{"formula": "hexagonal YNb2B6", "sg": "P6/mmm, No. 191", "xc": "r2SCAN+SOC", "density of states within about 0.2 eV of the Fermi level [states/eV per atom]": 0.227}
{"formula": "tetragonal La2NbO5", "sg": "I4/m, No. 87", "case": "neutral interstitial F (F_i), cell size N_atoms = 32", "xc": "r²SCAN", "largest shift of a host atom [Å]": 0.193}
{"formula": "tetragonal Ba2MgAg3Zn4", "sg": "P-4m2, No. 115", "case": "neutral Ag-on-Zn antisite (Ag_Zn) (site 2 of 3), cell size N_atoms = 30", "xc": "DFT-LDA", "density of states within about 0.4 eV of the Fermi level [states/eV per atom]": 0.528}
{"formula": "trigonal ordered Hf1.5Zr3Ti1.5FeSe2", "sg": "P31m, No. 157", "xc": "HSEsol", "remark": "doubtful: it includes the strain energy of another functional's geometry", "energy of mixing from Hf3Zr3FeSe2 and Zr3Ti3FeSe2 in the P31m structure [meV/atom]": 41.13}
{"formula": "orthorhombic Hf2MoPtSi2", "sg": "Pmc21, No. 26", "xc": "GGA-PBEsol", "bulk modulus [GPa]": 198}
{"formula": "monoclinic Sc5Co", "sg": "C2/m, No. 12", "xc": "r²SCAN", "volume [Å³ per atom]": 21.5}
{"formula": "rhombohedral CdSn2As2", "sg": "R-3m, No. 166", "xc": "r²SCAN", "lattice constant a [Å]": 4.063, "lattice constant c [Å]": 25.90}
{"formula": "monoclinic Li2CoSnS4", "sg": "Pc, No. 7", "case": "neutral Sn-on-Li antisite (Sn_Li) (site 1 of 2), cell size N_atoms = 32", "xc": "HSE", "mean outward shift of the defect site's first shell of neighbours [Å]": 0.310, "largest shift of a host atom [Å]": 0.574}
{"formula": "cubic Cr4AgZnTe8", "sg": "F-43m, No. 216", "xc": "HISS", "net moment [μB per atom]": 0.80}
{"formula": "tetragonal WPd8", "sg": "I4/mmm, No. 139", "xc": "SevenNet-0 (machine-learned potential)", "energy of formation [eV per atom]": -0.07}
{"formula": "HfTa3V8", "sg": "P3m1", "case": "neutral Ta-on-V antisite (site 3 of 4), 36-atom cell", "xc": "GGA-PBEsol", "density of states within about 0.4 eV of the Fermi level [states/eV per atom]": 1.113}
{"formula": "tetragonal Cu2SiTe4", "sg": "I-42m, No. 121", "case": "substitutional I on the Te site (I_Te), dopant: I, 3.12%", "xc": "HSE", "density of states within about 0.4 eV of the Fermi level [states/eV per atom]": 0.500}
{"formula": "monoclinic PtNiAl3", "sg": "P21/m, No. 11", "xc": "GGA-PBEsol", "volume [Å³ per atom]": 14.7}
{"formula": "hexagonal Sc3P2Bi", "sg": "P63/mmc, No. 194", "xc": "vdW-DF3-opt1", "density of states within about 0.4 eV of the Fermi level [states/eV per atom]": 0.396}
{"formula": "monoclinic ordered Hf0.6Zr0.4S1.2Te0.8", "sg": "Cm, No. 8", "xc": "rVV10", "mean spacing of the layers [Å]": 6.407}
{"formula": "B1 scandium monoselenide", "case": "substitutional Lu on the Sc site (Lu_Sc), 1/16 substitution", "xc": "HSE", "density of states within about 0.4 eV of the Fermi level [states/eV per atom]": 0.496}
{"formula": "monoclinic Ga3AlPN2As", "sg": "Pm, No. 6", "xc": "r²SCAN", "density [g/cm³]": 4.896, "mean distance to the nearest neighbour [Å]": 2.073, "lattice constant a [Å]": 5.794, "lattice constant b [Å]": 3.527, "lattice constant c [Å]": 6.142, "β of the conventional cell [°]": 90.13}
{"formula": "Ni8Zn3Hg3Ge2", "sg": "Amm2", "xc": "r²SCAN", "energy of formation [eV per atom]": 0.03}
{"formula": "chalcopyrite silver gallium selenide", "sg": "I-42d, No. 122", "case": "substitutional Cu on the Ag site (Cu_Ag), 1/10 substitution", "xc": "r2SCAN+SOC", "remark": "doubtful: it includes the strain energy of another functional's geometry", "substitution energy [eV]": 0.01}
{"formula": "tetragonal Y2Rh5As2", "sg": "P4/mmm, No. 123", "case": "substitutional Ag on the Rh site (Ag_Rh) (14-fold site), 1/20 substitution", "xc": "N12", "density of states within about 0.4 eV of the Fermi level [states/eV per atom]": 0.493}
{"formula": "tetragonal VMoPd", "sg": "P4/nmm, No. 129", "xc": "r²SCAN", "density of states within about 0.4 eV of the Fermi level [states/eV per atom]": 0.908}
{"formula": "monoclinic InSeF", "sg": "C2/m, No. 12", "case": "two-dimensional crystal, 2 monolayers", "xc": "rev-vdW-DF2", "electron affinity [eV]": 4.90}
{"formula": "Zn2GeTe4", "sg": "I-42m", "case": "(101) surface, 10.6 Å film", "xc": "WC", "ionization potential [eV]": 5.04}
{"formula": "BiSF", "sg": "P63mc", "case": "(11-20) surface, 8.1 Å film", "xc": "HSE", "ionization potential [eV]": 6.15}